{"formula": "monoclinic HfTiIr₂Si₄", "sg": "No. 6", "xc": "PET-MAD-S 1.6 (machine-learned potential)", "wavenumber of the lowest-lying optical phonon at the Brillouin zone centre (negative if imaginary) [cm-1]": 55.25}
{"formula": "LaScAl2O6", "sg": "P4/mmm", "xc": "DFT-PBE", "unit cell dimension a [Å]": 3.740, "c lattice constant [Å]": 7.470, "mass density [g cm⁻³]": 5.305, "mean nearest-neighbor separation [Å]": 2.005, "d_min(O–first shell) [Å]": 1.804, "maximum first-shell bond length around oxygen [Å]": 1.931}